First-principles data

DFT-HSE06 predicts that monoclinic RbMgFe₂Cl₈ (#12) has a magnitude of the largest Fe magnetic moment within atomic spheres of 4.07 μB and a magnitude of the largest Cl magnetic moment within atomic spheres of 0.20 μB.
DFT-HSE06 gives orthorhombic Cu₂AlBr₆ (#72) a magnitude of the largest Cu magnetic moment within atomic spheres of 0.52 μB.